DFT results

With r2SCAN+rVV10, we obtain for Li(O2)4 (space group R-3m) an imaginary part of the interband dielectric function at 3 eV of 1.9 and an imaginary part of the interband dielectric function at 5 eV of 0.00.